Computed values

A Ga atom (neighbours O at 1.82, 1.86, 1.86 and 1.86 Å; nearest metal In at 3.04 Å; 4.83 Å from the defect) at an O vacancy (charge +1; the missing O was bonded to 1 In, 2 Ga and 1 Zn; nearest metals Ga at 1.8 Å, Ga at 2.3 Å, In at 2.3 Å, Zn at 2.8 Å and Ga at 3.4 Å) in amorphous In-Ga-Zn-O (In:Ga:Zn = 2:3:1) was studied in r2SCAN meta-GGA (remark: a learned potential made the glass; this form is never the stable one in HSE06), where its s contribution to the local spin moment in the PAW sphere equals 0.002 electrons, its α minus β p-electron population in the atom's PAW sphere equals 0.003 electrons and its local d spin magnetization in the PAW sphere equals 0.001 electrons.

Within HSE06 on r2SCAN geometries, an H atom (neighbours Zn at 1.69 Å (which has 4 O), In at 2.43 Å (4 O); nearest O at 2.27 and 2.60 Å) with the most spin in its sphere at interstitial H (charge 0; as H on metal; nearest metals Zn at 1.7 Å, In at 2.4 Å, Zn at 2.7 Å, Zn at 3.0 Å and Zn at 3.8 Å) in InGaZnO4 (amorphous, low density, 5.53 g/cm³) (remark: a learned potential made the glass; the structure isn't a minimum in HSE06; this form is never the stable one in HSE06) is found to have a s contribution to the local spin moment in the PAW sphere of 0.245 electrons.

Within r2SCAN meta-GGA, a Zn atom (neighbours O at 1.89, 1.95 and 1.96 Å; nearest metal Ga at 2.94 Å; 3.89 Å from the defect) at an O vacancy (charge +1; the missing O was bonded to 1 Ga and 3 Zn; nearest metals Ga at 1.9 Å, Zn at 2.2 Å, Zn at 2.3 Å, Zn at 2.5 Å and Zn at 3.5 Å) in amorphous oxide of Ga and Zn in the atomic ratio 1:2 (remark: a learned potential made the glass; it may ionize in a larger cell; this form is never the stable one in HSE06) is found to have a s contribution to the local spin moment in the PAW sphere of 0.006 electrons, an α minus β p-electron population in the atom's PAW sphere of 0.002 electrons and a local d spin magnetization in the PAW sphere of 0.000 electrons.

An O atom (neighbours Zn at 1.97 Å (which has 4 O), In at 2.08 Å (6 O), In at 2.08 Å (5 O); 2.38 Å from the defect) at interstitial H (charge 0; as H on metal; nearest metals Zn at 1.7 Å, Zn at 1.7 Å, In at 3.0 Å, Ga at 3.3 Å and Zn at 3.7 Å) in amorphous In-Ga-Zn-O (In:Ga:Zn = 5:1:6) was studied in r2SCAN meta-GGA (remark: a learned potential made the glass; the structure isn't a minimum in HSE06; this form is never the stable one in HSE06), where its s contribution to the local spin moment in the PAW sphere equals 0.005 electrons and its α minus β p-electron population in the atom's PAW sphere equals 0.108 electrons.

An In atom (neighbours O at 2.04, 2.08, 2.09, 2.22 and 2.29 Å; nearest metal Ga at 3.24 Å; 5.14 Å from the defect) at an O vacancy (charge +1; the missing O was bonded to 3 Ga; nearest metals Ga at 2.0 Å, Ga at 2.0 Å, Ga at 2.4 Å, In at 3.4 Å and Ga at 3.7 Å) in amorphous oxide of In and Ga in the atomic ratio 1:1 was studied in r2SCAN meta-GGA (remark: a learned potential made the glass; it may ionize in a larger cell; this form is never the stable one in HSE06), where its s contribution to the local spin moment in the PAW sphere equals 0.010 electrons, its α minus β p-electron population in the atom's PAW sphere equals 0.003 electrons and its local d spin magnetization in the PAW sphere equals 0.001 electrons.

Within HSE06 on r2SCAN geometries, an In atom (neighbours O at 2.04, 2.06 and 2.07 Å; nearest metal Zn at 3.09 Å; 1.73 Å from the defect) with the most spin in its sphere at an O vacancy (charge +1; the missing O was bonded to 1 In and 2 Zn; nearest metals In at 1.7 Å, Zn at 2.1 Å, Zn at 2.7 Å, In at 3.6 Å and In at 3.6 Å) in amorphous oxide of In and Zn in the atomic ratio 5:1 (remark: a learned potential made the glass; this form is never the stable one in HSE06) is found to have a s contribution to the local spin moment in the PAW sphere of 0.132 electrons, an α minus β p-electron population in the atom's PAW sphere of 0.106 electrons and a local d spin magnetization in the PAW sphere of 0.002 electrons.

An In atom (neighbours O at 2.02, 2.11, 2.17, 2.17 and 2.39 Å; nearest metal In at 3.14 Å; 4.36 Å from the defect) at an O vacancy holding one H (charge 0; as H on metal; the missing O was bonded to 3 In and 1 Zn; nearest metals Ga at 1.7 Å, In at 1.8 Å, In at 2.3 Å, Zn at 2.9 Å and In at 3.6 Å) in amorphous In-Ga-Zn-O (In:Ga:Zn = 2:1:1) was studied in r2SCAN meta-GGA (remark: a learned potential made the glass; this form is never the stable one in HSE06), where its s contribution to the local spin moment in the PAW sphere equals 0.004 electrons, its α minus β p-electron population in the atom's PAW sphere equals 0.001 electrons and its local d spin magnetization in the PAW sphere equals 0.001 electrons.

Within r2SCAN meta-GGA, an H atom (neighbours Ga at 1.66 Å (which has 3 O), Zn at 1.68 Å (3 O); nearest O at 2.79 and 2.80 Å) at an O vacancy holding one H (charge 0; as H on metal; the missing O was bonded to 1 In, 1 Ga and 1 Zn; nearest metals Ga at 1.8 Å, Zn at 1.9 Å, In at 2.7 Å, Zn at 3.0 Å and Zn at 3.3 Å) in amorphous In-Ga-Zn-O (In:Ga:Zn = 2:1:2) (remark: a learned potential made the glass; it may ionize in a larger cell; this form is never the stable one in HSE06) is found to have a s contribution to the local spin moment in the PAW sphere of 0.006 electrons.